Simulation summary

We ran HSE on P21/c-phase Hf0.5Zr0.5O2 with 12.5% of the cation sites taken by La and 6.25% of the anion sites taken by F (unstressed, disorder represented by a single Hf14Zr14La4O60F4 quasirandom cell) (remark: not checked against measurements) and found that its mean optical permittivity is 4.22.